Relaxed structures from a DFT study of these cases:
- solid CoGa2(C5H10O2)2(tBu)4 (C5H10O2 has SMILES CC(C)(C[O-])C[O-]); molecular crystal, an ordered model of a disordered crystal
- gaseous CoGa2(C5H10O2)2(tBu)4 (C5H10O2 has SMILES CC(C)(C[O-])C[O-]); an ordered model of a disordered crystal

They can include metastable forms, forms that only their symmetry keeps from distorting, and reference structures, such as a clean host or a free molecule. Many lattices were held, and may come from another functional.

The crystal (CoGa2C26H56O4, net moment 9 μB), relaxed in rev-vdW-DF2 with the lattice free:
{"group": "P-1", "cell": {"a": 10.705, "b": 10.835, "c": 21.369, "alpha": 80.67, "beta": 82.26, "gamma": 77.88}, "sites": [["C", "2i", 0.008, 0.1062, 0.7253], ["C", "2i", 0.0234, 0.6048, 0.731], ["C", "2i", 0.0358, 0.0328, 0.3486], ["C", "2i", 0.0452, 0.1952, 0.9048], ["C", "2i", 0.0477, 0.5503, 0.3225], ["C", "2i", 0.0519, 0.1278, 0.0963], ["C", "2i", 0.0576, 0.2524, 0.5189], ["C", "2i", 0.0715, 0.3549, 0.0583], ["C", "2i", 0.0894, 0.7245, 0.4694], ["C", "2i", 0.0934, 0.9185, 0.3131], ["C", "2i", 0.0935, 0.4518, 0.2755], ["C", "2i", 0.1405, 0.8119, 0.5052], ["C", "2i", 0.1424, 0.5167, 0.2103], ["C", "2i", 0.1459, 0.2174, 0.0701], ["C", "2i", 0.1465, 0.5855, 0.4926], ["C", "2i", 0.1871, 0.2036, 0.9002], ["C", "2i", 0.1976, 0.3409, 0.3015], ["C", "2i", 0.2053, 0.3392, 0.8727], ["C", "2i", 0.2107, 0.9459, 0.2675], ["C", "2i", 0.2424, 0.2071, 0.1181], ["C", "2i", 0.2662, 0.1085, 0.8577], ["C", "2i", 0.2796, 0.7607, 0.7825], ["C", "2i", 0.2883, 0.861, 0.0051], ["C", "2i", 0.3153, 0.6284, 0.0418], ["C", "2i", 0.3256, 0.3112, 0.6141], ["C", "2i", 0.3594, 0.9106, 0.6046], ["C", "2i", 0.3603, 0.7719, 0.1142], ["C", "2i", 0.3697, 0.7478, 0.0448], ["C", "2i", 0.4032, 0.4912, 0.6437], ["C", "2i", 0.4124, 0.0735, 0.3892], ["C", "2i", 0.4266, 0.7301, 0.7785], ["C", "2i", 0.4287, 0.2799, 0.7157], ["C", "2i", 0.4315, 0.3449, 0.6464], ["C", "2i", 0.4391, 0.7039, 0.3916], ["C", "2i", 0.4581, 0.235, 0.4494], ["C", "2i", 0.4696, 0.607, 0.823], ["C", "2i", 0.4763, 0.8399, 0.7978], ["C", "2i", 0.4885, 0.2797, 0.9838], ["C", "2i", 0.497, 0.8351, 0.6088], ["Co", "1d", 0.5, 0, 0], ["Co", "2i", 0.3266, 0.5426, 0.3258], ["Ga", "2i", 0.1441, 0.7627, 0.3759], ["Ga", "2i", 0.2412, 0.1632, 0.9885], ["Ga", "2i", 0.4963, 0.2904, 0.311], ["H", "2i", 0.0002, 0.634, 0.9758], ["H", "2i", 0.0012, 0.3255, 0.2349], ["H", "2i", 0.0023, 0.8447, 0.8584], ["H", "2i", 0.0046, 0.1187, 0.3142], ["H", "2i", 0.0104, 0.5013, 0.3689], ["H", "2i", 0.0108, 0.2131, 0.8568], ["H", "2i", 0.0161, 0.7343, 0.0667], ["H", "2i", 0.0186, 0.3847, 0.1034], ["H", "2i", 0.0198, 0.8689, 0.937], ["H", "2i", 0.0285, 0.0997, 0.9266], ["H", "2i", 0.0301, 0.8132, 0.2475], ["H", "2i", 0.0336, 0.3784, 0.6966], ["H", "2i", 0.0392, 0.0211, 0.7601], ["H", "2i", 0.0495, 0.9836, 0.6184], ["H", "2i", 0.0601, 0.6536, 0.6849], ["H", "2i", 0.0644, 0.5892, 0.1899], ["H", "2i", 0.0889, 0.2748, 0.4672], ["H", "2i", 0.095, 0.127, 0.6946], ["H", "2i", 0.099, 0.3127, 0.5442], ["H", "2i", 0.1005, 0.9137, 0.4911], ["H", "2i", 0.1019, 0.1521, 0.5338], ["H", "2i", 0.1019, 0.5293, 0.7487], ["H", "2i", 0.1022, 0.0281, 0.1067], ["H", "2i", 0.1053, 0.0559, 0.3765], ["H", "2i", 0.1128, 0.5183, 0.4682], ["H", "2i", 0.1137, 0.7902, 0.5573], ["H", "2i", 0.119, 0.5623, 0.5445], ["H", "2i", 0.1357, 0.4231, 0.0396], ["H", "2i", 0.1498, 0.4111, 0.9022], ["H", "2i", 0.1604, 0.2989, 0.3496], ["H", "2i", 0.172, 0.3657, 0.8244], ["H", "2i", 0.1767, 0.4467, 0.1767], ["H", "2i", 0.182, 0.0293, 0.2314], ["H", "2i", 0.1863, 0.8666, 0.0244], ["H", "2i", 0.1915, 0.2283, 0.1651], ["H", "2i", 0.215, 0.2655, 0.2702], ["H", "2i", 0.2161, 0.6373, 0.065], ["H", "2i", 0.222, 0.5645, 0.2136], ["H", "2i", 0.2301, 0.3463, 0.6383], ["H", "2i", 0.2366, 0.132, 0.8086], ["H", "2i", 0.2381, 0.7725, 0.8322], ["H", "2i", 0.2408, 0.6833, 0.7689], ["H", "2i", 0.2431, 0.8498, 0.7519], ["H", "2i", 0.2462, 0.7993, 0.4978], ["H", "2i", 0.2524, 0.0104, 0.8753], ["H", "2i", 0.2525, 0.5661, 0.4851], ["H", "2i", 0.2554, 0.8646, 0.2417], ["H", "2i", 0.2591, 0.7887, 0.135], ["H", "2i", 0.2854, 0.9672, 0.2927], ["H", "2i", 0.2901, 0.8482, 0.6048], ["H", "2i", 0.2972, 0.8411, 0.9551], ["H", "2i", 0.3018, 0.1105, 0.1258], ["H", "2i", 0.3061, 0.5205, 0.6684], ["H", "2i", 0.3071, 0.348, 0.8677], ["H", "2i", 0.308, 0.275, 0.103], ["H", "2i", 0.3119, 0.1238, 0.387], ["H", "2i", 0.3148, 0.6126, 0.9921], ["H", "2i", 0.3263, 0.9662, 0.6448], ["H", "2i", 0.327, 0.3538, 0.5636], ["H", "2i", 0.3339, 0.31, 0.7418], ["H", "2i", 0.3373, 0.2071, 0.6162], ["H", "2i", 0.3529, 0.9792, 0.5599], ["H", "2i", 0.3607, 0.2936, 0.4466], ["H", "2i", 0.37, 0.1086, 0.8541], ["H", "2i", 0.3733, 0.5429, 0.0668], ["H", "2i", 0.4005, 0.8557, 0.1179], ["H", "2i", 0.4008, 0.5352, 0.593], ["H", "2i", 0.4131, 0.6887, 0.1433], ["H", "2i", 0.4144, 0.0024, 0.4329], ["H", "2i", 0.4178, 0.1761, 0.2074], ["H", "2i", 0.4251, 0.4175, 0.1773], ["H", "2i", 0.4279, 0.6181, 0.8728], ["H", "2i", 0.4339, 0.8051, 0.3961], ["H", "2i", 0.4369, 0.65, 0.4405], ["H", "2i", 0.4372, 0.5253, 0.8099], ["H", "2i", 0.4386, 0.367, 0.9556], ["H", "2i", 0.4399, 0.0205, 0.3479], ["H", "2i", 0.4407, 0.932, 0.7692], ["H", "2i", 0.4438, 0.8508, 0.8485], ["H", "2i", 0.4465, 0.1753, 0.7178], ["H", "2i", 0.4548, 0.1655, 0.4936], ["H", "2i", 0.4769, 0.7019, 0.545], ["H", "2i", 0.4847, 0.3003, 0.0333], ["H", "2i", 0.4981, 0.6967, 0.259], ["O", "2i", 0.1453, 0.614, 0.3322], ["O", "2i", 0.3155, 0.3791, 0.3051], ["O", "2i", 0.3239, 0.9804, 0.0058], ["O", "2i", 0.3309, 0.6929, 0.3622], ["O", "2i", 0.4233, 0.1778, 0.9838], ["O", "2i", 0.4944, 0.5373, 0.672]]}

A free molecule (26 C, 1 Co, 2 Ga, 56 H and 4 O atoms, net moment 3 μB), relaxed in rev-vdW-DF2:
89
pbc="F F F"
H 2.732 -4.581 -0.547
H 3.204 -3.707 0.933
H 4.083 -3.425 -0.592
H 1.594 -3.341 -2.465
H 2.953 -2.184 -2.514
H 1.282 -1.592 -2.351
H -3.003 2.044 -2.575
H -1.33 1.456 -2.415
H -1.64 3.198 -2.612
H -3.18 3.742 0.795
H -2.742 4.537 -0.739
H -4.093 3.381 -0.693
H 0.474 1.646 2.584
H 1.668 1.518 3.9
H 1.617 0.287 2.613
H 4.713 2.354 1.845
H 4.133 0.701 2.168
H 4.127 1.916 3.468
H 3.062 4.32 1.798
H 2.493 3.864 3.422
H 1.327 4.043 2.09
H 1.468 2.091 -2.916
H 2.765 0.877 -2.812
H 3.024 2.38 -3.741
H 1.726 4.359 -1.733
H 3.28 4.603 -2.566
H 3.199 4.715 -0.791
H 5.076 2.953 -0.63
H 5.127 2.849 -2.406
H 4.891 1.375 -1.437
H -0.405 -1.479 2.676
H -1.566 -1.268 4.012
H -1.552 -0.123 2.646
H -4.659 -2.246 2.095
H -4.079 -0.574 2.294
H -4.034 -1.701 3.67
H -1.259 -3.903 2.364
H -3 -4.205 2.137
H -2.392 -3.639 3.711
H -1.465 -2.465 -2.717
H -2.642 -1.13 -2.738
H -3.043 -2.682 -3.524
H -1.928 -4.572 -1.309
H -3.489 -4.755 -2.144
H -3.435 -4.699 -0.365
H -4.809 -1.3 -1.356
H -5.14 -2.764 -0.394
H -5.177 -2.838 -2.172
H 2.781 -1.278 1.149
H 3.721 -1.05 -0.355
H 0.454 -3.85 -0.233
H 0.883 -2.897 1.218
H -0.855 2.94 1.073
H -0.459 3.823 -0.43
H -2.756 1.327 1.127
H -3.726 1.021 -0.344
O 1.922 -0.029 -0.275
O -0.279 -1.916 -0.201
O 0.277 1.892 -0.322
O -1.927 0.004 -0.248
C 3.088 -3.614 -0.16
C 1.974 -2.393 -2.052
C -2.015 2.274 -2.143
C -3.089 3.592 -0.294
C 1.516 1.367 2.812
C 3.95 1.768 2.383
C 2.34 3.685 2.338
C 2.559 1.96 -2.826
C 2.81 4.163 -1.663
C 4.63 2.445 -1.501
C -1.442 -1.187 2.913
C -3.886 -1.623 2.574
C -2.267 -3.533 2.614
C -2.539 -2.224 -2.649
C -2.99 -4.272 -1.279
C -4.647 -2.39 -1.307
C 2.695 -1.179 0.046
C 0.753 -2.841 0.117
C -0.749 2.831 -0.027
C -2.692 1.17 0.029
C 2.111 -2.488 -0.528
C -2.12 2.447 -0.624
C 2.525 2.197 2.014
C 3.114 2.661 -1.583
C -2.468 -2.071 2.196
C -3.157 -2.75 -1.35
Co -0.003 -0.017 -0.436
Ga 2.228 1.905 0.049
Ga -2.221 -1.906 0.21

A free molecule (26 C, 1 Co, 2 Ga, 56 H and 4 O atoms, net moment 3 μB), relaxed in rev-vdW-DF2:
89
pbc="F F F"
H -0.943 2.912 4.416
H -2.177 3.201 3.161
H -0.72 4.226 3.238
H 1.333 1.952 3.782
H 1.557 3.272 2.6
H 1.716 1.575 2.084
H 3.284 -2.779 -1.131
H 2.833 -1.111 -0.702
H 3.508 -1.459 -2.313
H 0.509 -3.339 -3.631
H 2.151 -2.771 -4.03
H 1.927 -4.086 -2.852
H -2.084 0.146 -2.29
H -3.499 1.194 -2.561
H -2.58 1.306 -1.039
H -1.61 4.426 -2.978
H -2.3 3.844 -1.443
H -3.224 3.675 -2.954
H -0.882 2.75 -4.787
H -2.506 2.021 -4.742
H -1.067 0.999 -4.514
H 3.186 1.813 -1.197
H 2.599 3.198 -0.247
H 3.898 3.43 -1.45
H 3.41 3.31 -3.927
H 1.768 2.963 -4.521
H 2.717 1.684 -3.716
H 0.899 4.967 -3.146
H 2.549 5.275 -2.551
H 1.214 5.054 -1.394
H -4.037 -1.966 0.268
H -2.426 -1.866 -0.488
H -2.914 -0.658 0.72
H -2.161 -4.773 1.951
H -1.97 -4.31 0.241
H -3.591 -4.36 0.973
H -3.181 -1.339 3.199
H -2.876 -3.023 3.693
H -4.296 -2.63 2.693
H 1.7 -4.296 1.639
H 0.41 -5.024 2.632
H 2.034 -4.78 3.319
H 2.55 -1.93 2.155
H 2.897 -2.459 3.824
H 1.882 -1.02 3.53
H -0.575 -3.704 4.619
H 0.005 -2.056 4.973
H 1.064 -3.456 5.268
H -1.705 2.684 0.788
H -0.291 3.774 0.906
H -0.832 0.592 3.755
H -2.018 0.84 2.44
H -0.17 -1.027 -3.061
H 1.472 -0.509 -3.54
H -0.483 -2.868 -1.413
H 0.931 -3.69 -0.692
O 0.074 1.949 0.001
O -0.29 -0.193 1.919
O 0.792 0.267 -1.747
O 0.427 -1.88 0.176
C -1.093 3.198 3.363
C 1.151 2.257 2.738
C 2.846 -1.846 -1.521
C 1.508 -3.134 -3.213
C -2.479 1.162 -2.127
C -2.205 3.62 -2.519
C -1.498 1.988 -4.281
C 2.952 2.889 -1.245
C 2.474 2.76 -3.698
C 1.621 4.699 -2.357
C -2.971 -1.728 0.461
C -2.532 -4.093 1.165
C -3.227 -2.388 2.863
C 1.268 -4.332 2.654
C 2.115 -2.032 3.163
C 0.305 -3.04 4.575
C -0.612 2.714 0.983
C -0.933 0.825 2.675
C 0.848 -0.81 -2.674
C 0.527 -2.699 -0.983
C -0.35 2.233 2.427
C 1.44 -2.104 -2.076
C -1.595 2.235 -2.77
C 1.921 3.196 -2.335
C -2.421 -2.62 1.578
C 0.878 -2.936 3.157
Co 0.42 0.053 0.139
Ga 0.243 2.163 -1.965
Ga -0.493 -2.167 1.913
